optB88-vdW//rev-vdW-DF2 run on SiH(ads) on Rh(100) (remark: the same calculation in rev-vdW-DF2 missed its lab check) finished: formation energy w.r.t. SiH4(g) + H2(g) = -2.40 eV
rev-vdW-DF2 run on COOH adsorbed on Ir(111) precovered with 2.5 Me-amd per nm², 1.61 nm² cell, Me-amd: N,N'-dimethylacetamidinate (remark: this method missed its lab check on clean surfaces) finished: formation energy E_f with respect to gaseous H2O, CH4 and H2 = 1.09 eV